In the lab, BaTiO3 (P4mm) shows a smallest direct gap of 3.05 eV (298 K, optical absorption). With r2SCAN meta-GGA, we obtain for rhombohedral BaTiO3 in R3m a calculated lowest direct bandgap of 3.068 eV.

With DFT (PBE), we obtain for an isolated sheet of SnPtSe4 (uniaxial strain εyy = +2.4%, y in-plane and ⊥ shortest lattice vector) a calculated lowest direct bandgap of 1.186 eV.